DFT results

tetragonal CaHfIr in P4/nmm, Nb_{Hf} defect, 1 out of 8 | r2SCAN-L | electronic DOS in a window of about ±0.4 eV centered on the Fermi energy: 0.882 states/eV per atom
InGaZnO4 in R3m, Co substituting for Ga, 1 in 4 | DFT-PBEsol | total magnetic moment per cell: 2 Bohr magnetons | largest atomic spin magnetic moment: 1.574 Bohr magnetons